First-principles data

[r²SCAN] Ta₂N in P3̄m1, trigonal (remark: not checked against measurements): bulk Sharvin conductance per unit area in the [21̄1̄0] direction at 300 K = 0.703 ×10¹⁵ S/m²
[PBEsol + non-self-consistent spin-orbit coupling on rescaled r2SCAN geometries] RuSi in Pm3̄m, cubic (remark: not checked against measurements): bulk Sharvin conductance per unit area in the [111] direction at 300 K = 0.434 ×10¹⁵ S/m²
[r²SCAN] TaSi₂ in P6₂22, hexagonal (remark: not checked against measurements): bulk Sharvin conductance per unit area in the [112̄3̄] direction at 300 K = 0.375 ×10¹⁵ S/m²
[r²SCAN] Al₃Cu₂ in P3̄m1, trigonal (remark: not checked against measurements): bulk Sharvin conductance per unit area in the [12̄10] direction at 300 K = 0.547 ×10¹⁵ S/m²
[PBEsol on rescaled r2SCAN geometries] AlNb₃ in Pm3̄n, cubic (remark: not checked against measurements): bulk Sharvin conductance per unit area in the [11̄0] direction at 300 K = 0.994 ×10¹⁵ S/m²
[RPBE on rescaled r2SCAN geometries] OsSi in Pm3̄m, cubic (remark: not checked against measurements): bulk Sharvin conductance per unit area in the [010] direction at 300 K = 0.456 ×10¹⁵ S/m²
[PBEsol on rescaled r2SCAN geometries] Al3Zr in I4/mmm, D023 structure (remark: not checked against measurements): bulk Sharvin conductance per unit area in the [100] direction at 300 K = 0.442 ×10¹⁵ S/m²
[PBEsol on rescaled r2SCAN geometries] HfN in Fm3̄m, cubic (remark: not checked against measurements): bulk Sharvin conductance per unit area in the [111] direction at 300 K = 1.20 ×10¹⁵ S/m²
[r²SCAN] Al₂Au in Fm3̄m, cubic (remark: not checked against measurements): bulk Sharvin conductance per unit area in the [101̄] direction at 300 K = 0.712 ×10¹⁵ S/m²
[r²SCAN] Al₃Pd₂ in P3̄m1, trigonal (remark: not checked against measurements): bulk Sharvin conductance per unit area in the [101̄0] direction at 300 K = 0.548 ×10¹⁵ S/m²